Simulation summary

Crystal; Symmetry; Method; Remark; Result
monoclinic ordered Hf₀.₂₅Zr₀.₇₅O₂; #3; GGA-PBEsol; doubtful: it includes the strain energy of another functional's geometry; E_form -3.5 eV/atom
tetragonal LiAlTe₂; #122; HSE06@PBE; -; calculated E_g^dir 3.047 eV